Calculated properties

Q: What does r2SCAN+rVV10 give for HfSe3 in P2_1/m, no. 11?
A: The formation energy is -1.17 eV/atom.

Q: What does DFT (r2SCAN) give for pyrochlore Lu2Ti2O7 in Fd-3m?
A: The formation energy is -3.60 eV/atom.

Q: What does DFT (r2SCAN) give for Cu2Si3P5 in Cm, no. 8?
A: The formation energy is -0.22 eV/atom.

Task: estimate the DFT (r2SCAN) result for SrLi2GeS4 in I-42m, no. 121.
Answer: formation energy -1.44 eV/atom

Task: estimate the DFT (r2SCAN) result for SrGe2S2 in P-3m1, no. 164.
Answer: formation energy -1.08 eV/atom

In the lab, CaB6 (Pm-3m) shows a formation enthalpy of -28.6 kcal/mol (298 K).
Q: What does hybrid DFT (HSE06) give for CaB6 in Pm-3m, no. 221?
A: The formation energy is -0.43 eV/atom.

Task: estimate the r2SCAN+rVV10 result for Tl2Ba in P6_3/mmc, no. 194.
Answer: formation energy -0.53 eV/atom

Q: What does DFT (r2SCAN) give for Ba4Li3Ge3As2 in Pmm2, no. 25?
A: The formation energy is -0.86 eV/atom.

Q: What does DFT (r2SCAN) give for Ga2Tc4Ac in Cmmm, no. 65?
A: The formation energy is -0.29 eV/atom.

Task: estimate the r2SCAN+rVV10 result for Li2Ga2TeSe3 in C2.
Answer: formation energy -0.95 eV/atom

Q: What does DFT (r2SCAN) give for Ga4YNa in P-6m2, no. 187?
A: The formation energy is -0.49 eV/atom.

When InSe (phase not stated) is measured, the formation enthalpy is -28 kcal/mol, or -0.607 eV/atom (298 K).
Task: estimate the DFT (r2SCAN) result for B1 InSe.
Answer: formation energy -0.55 eV/atom

Q: What does r2SCAN+rVV10 give for TlNa3Se in P4/nmm, no. 129 (spin-restricted)?
A: The formation energy is -0.74 eV/atom.

Q: What does DFT (r2SCAN) give for K2SCl6 in Fm-3m, no. 225?
A: The formation energy is -1.16 eV/atom.

Task: estimate the DFT (r2SCAN) result for BeThB in P-6m2, no. 187.
Answer: formation energy -0.22 eV/atom

Q: What does r2SCAN+rVV10 give for PdBr2F in C2, no. 5?
A: The formation energy is -0.67 eV/atom.